Computed values

formula  symmetry  system  functional  electron affinity [eV]
vacancy-ordered double perovskite cesium hexabromostannate  Fm-3m, No. 225  (111) slab, 12.5 Å thick layer  PBEsol  4.74
KCaCO3F  P-6m2, No. 187  (11-20) slab, 5.2 Å thick layer  HSE06@PBE  1.46